Crystal  System  Theory  Remark  Shortest hydrogen bond (O-H···Cl, from the surface's H to the acceptor) [Å]  Largest change in Si-Cl bond length on adsorption [Å]
SiCl4 on dried a-SiO2, free OH density 1.4 × 10¹⁴ cm⁻², with strained, exposed Si  molecularly adsorbed at 0.69 per nm²  r2SCAN+rVV10  one small patch, and a learned potential made the glass; the surface is metastable, as it has a lower form; at best metastable, as a reacted form is lower in r2SCAN+rVV10  2.41  0.020